| Crystal | Space group | Method | Remark | Density of states N(E) averaged over approximately EF ± 0.4 eV [states/eV per atom] |
|---|---|---|---|---|
| calcium technetium fluoride CaTcF6 | Fm-3m | DFT-LDA | doubtful: the average over energy may be far from the value at the Fermi level itself, and can even change the other way | 1.013 |